DFT results

crystal, space group, case, functional, result
Cu4ScCa3, "P4/mmm, #123", -, r2SCAN, lattice constant a 3.444 Å; lattice parameter c 14.00 Å; ρ 4.195 g cm⁻³; avg. NN distance r_NN 2.910 Å; mean bond length at the Cu site for 8-fold coordination 2.974 Å
FeNb3Zr2, "R-3m, #166", "scandium-on-niobium substitution, dopant: Sc, 8.33%", r2SCAN, lattice constant a 5.663 Å; lattice parameter c 12.09 Å; average distance from the dopant site to its 12 nearest neighbors 2.983 Å; relative variation of the volume per atom 0.691 %
In3Zn8Ca3, "C2/m, #12", "cadmium-on-indium substitution (8-fold site), 1 out of 6", r2SCAN, lattice constant a 13.99 Å; b-axis lattice constant 9.680 Å; lattice parameter c 4.392 Å; average distance from the dopant site to its 8 nearest neighbors 2.898 Å; relative variation of the volume per atom -0.404 %
NiSn2F6, "P-3, #147", -, HSE06, lattice constant a 5.924 Å; lattice parameter c 4.735 Å; ρ 4.731 g cm⁻³; avg. NN distance r_NN 2.084 Å; shortest interatomic contact 2.044 Å
Mo2RuCu, P4mm, "Pb substituting for Mo (next to 2 Cu, 8 Mo and 4 Ru), 1 in 16", PBEsol, lattice constant a 3.170 Å; lattice parameter c 5.639 Å; average distance from the dopant site to its 14 nearest neighbors 2.917 Å; relative variation of the volume per atom 1.463 %
TmH3, "P63/mmc, #194", "strontium-on-thulium substitution, 1 out of 6", PBEsol, lattice constant a 3.619 Å; lattice parameter c 6.546 Å; average distance from the dopant site to its 11 nearest neighbors 2.409 Å; relative variation of the volume per atom 5.554 %
Al6Cu, "C2/m, #12", -, PBEsol, lattice constant a 4.916 Å; b-axis lattice constant 2.816 Å; lattice parameter c 15.64 Å; ρ 3.477 g cm⁻³; avg. NN distance r_NN 2.709 Å; mean bond length at the Cu site for 12-fold coordination 2.697 Å
Zn4CuIr3, "I4/mmm, #139", "lithium-on-zinc substitution, dopant: Li, 6.25%", r2SCAN, lattice constant a 4.217 Å; lattice parameter c 11.91 Å; average distance from the dopant site to its 8 nearest neighbors 2.565 Å; relative variation of the volume per atom -0.566 %
Mg2Ca7SN5, "P1, #1", middle pair, HSE06, lattice constant a 7.392 Å; b-axis lattice constant 8.489 Å; lattice parameter c 9.496 Å; closest separation of the S atom pair 4.155 Å
Ru2Al3, I4/mmm, "As substituting for Al (next to 6 Al and 8 Ru), 16.7% As", r2SCAN, lattice constant a 3.077 Å; lattice parameter c 14.37 Å; average distance from the dopant site to its 14 nearest neighbors 2.792 Å; relative variation of the volume per atom 0.650 %
A15 AuTi3, -, "cobalt-on-titanium substitution, 1 out of 24", r2SCAN, lattice constant a 5.061 Å; average distance from the dopant site to its 14 nearest neighbors 2.905 Å; relative variation of the volume per atom -1.335 %
CuYSrS3, "P21/m, #11", -, r2SCAN, lattice constant a 8.274 Å; b-axis lattice constant 3.923 Å; lattice parameter c 8.630 Å
hexagonal Cr2N, -, "arsenic-on-nitrogen substitution (site 1 of 2), dopant: As, 11.1%", r2SCAN, lattice constant a 4.841 Å; lattice parameter c 4.476 Å; average distance from the dopant site to its 6 nearest neighbors 2.296 Å; relative variation of the volume per atom 6.570 %
Al2CS, "I-42d, #122", -, HSE06, lattice constant a 5.011 Å; lattice parameter c 9.669 Å; ρ 2.682 g cm⁻³; avg. NN distance r_NN 2.059 Å; shortest interatomic contact 1.951 Å
A15 RhNb3, -, "gold-on-rhodium substitution, dopant: Au, 25%", r2SCAN, lattice constant a 5.166 Å; average distance from the dopant site to its 12 nearest neighbors 2.922 Å; relative variation of the volume per atom 1.065 %
ZnCu4Ca2Ge3, "P-4m2, #115", "aluminum-on-zinc substitution, 1 out of 4", r2SCAN, lattice constant a 4.091 Å; lattice parameter c 10.20 Å; average distance from the dopant site to its 4 nearest neighbors 2.453 Å; relative variation of the volume per atom 0.021 %